First-principles data

1. Li₃GdSb₂ (P3̄m1): r²SCAN distance between the nearest lithium and antimony atoms 2.73 Å, closest Li–Li contact distance 2.83 Å, distance between the nearest gadolinium and antimony atoms 3.19 Å
2. NaVO2(IO3)2·H2O (P21): r2SCAN+rVV10 E_hull 0.0 meV atom⁻¹, energy of cohesion 3.83 eV per atom, theoretical density 4.11 g/cm^3, SOC-corrected formation energy -1.202 eV per atom
3. LiMnHP₂O₇ (P1̄): r2SCAN+U Mn 3d orbital occupancy per atom 5.2, band center ε_3d − E_VBM of occupied Mn states -2.00 eV, H 1s orbital occupancy per atom 0.4, band center ε_1s − E_VBM of occupied H states -9.08 eV, P 3p orbital occupancy per atom 1.1, band center ε_3p − E_VBM of occupied P states -6.77 eV
4. La2Pd4Ga3Al (P-4m2): r²SCAN average QTAIM charge of La 1.59 e, average QTAIM charge of Pd -1.23 e, average QTAIM charge of Ga 0.13 e, average QTAIM charge of Al 1.33 e
5. K₂SrFeO₄ (I4̄): r2SCAN+U magnetic moment 0.00 μB/atom
6. La₂InSi (Amm2): r²SCAN elastic modulus c11 113 GPa, elastic modulus c12 44.1 GPa, elastic modulus c13 37.4 GPa, elastic modulus c22 94.3 GPa, elastic modulus c23 35.0 GPa, elastic modulus c33 73.0 GPa
7. L21 UAu₂In: r²SCAN Im ε_inter at ħω = 0.5 eV 64, Im ε_inter at ħω = 0.75 eV 70, Im ε_inter at ħω = 1 eV 58, Im ε_inter at ħω = 1.25 eV 41, Im ε_inter at ħω = 1.5 eV 31, Im ε_inter at ħω = 2 eV 14
8. EuPd2In7 (I4/mmm): r²SCAN average volume of europium atoms by Bader partitioning 19.8 Å^3, average volume of palladium atoms by Bader partitioning 22.2 Å^3, average volume of indium atoms by Bader partitioning 24.2 Å^3
9. Ag₆Zn₁₂Al (R3̄): r²SCAN heat of formation -0.01 eV per atom
10. La4N2S3 (C2/c): r²SCAN average volume of lanthanum atoms by Bader partitioning 21.6 Å^3, average volume of nitrogen atoms by Bader partitioning 17.1 Å^3, average volume of sulfur atoms by Bader partitioning 31.1 Å^3
11. Ga₂SBr₂ (P2₁/m): r2SCAN+rVV10 average volume of gallium atoms by Bader partitioning 16.4 Å^3, average volume of sulfur atoms by Bader partitioning 34.1 Å^3, average volume of bromine atoms by Bader partitioning 38.4 Å^3
12. γ-In₂Se₃ (P6₁): r2SCAN+rVV10 average QTAIM charge of In 1.15 e, average QTAIM charge of Se -0.77 e
13. Ti₃TaTe₈ (R3̄m): r2SCAN+rVV10 ρλ along the worst axis 207 ×10⁻¹⁶ Ω m²
14. AgNbTe₂ (Cm): r2SCAN+rVV10 bare conduction-electron plasma energy Ep 1.67 eV, minimum unscreened plasma energy over polarizations 0.87 eV, position of the lowest plasmon resonance 16.96 eV, solar absorptance of an opaque sample 59 %, visible transmittance T_vis at a film thickness of 10 nm 35 %, width of the energy range where the principal components of Re ε differ in sign 0.00 eV
15. KPuTeS (R3m): r2SCAN+rVV10 distance between the nearest plutonium and sulfur atoms 2.85 Å, distance between the nearest plutonium and tellurium atoms 3.12 Å, distance between the nearest potassium and sulfur atoms 3.27 Å
16. BaLa₂CuO₅ (I4cm): r2SCAN+U spin splitting between the valence band edges 0.10 eV, opposite-spin conduction band edge above the CBM 2.20 eV